We ran r²SCAN on Ti3Si3CN5 [P3m1] and found that its computed band gap is 0.0 eV.

We ran optB88-vdW on rhombohedral Pt3CuGe6 [R-3m] (+1% [0001] uniaxial strain) and found that its computed band gap is 0.0 eV.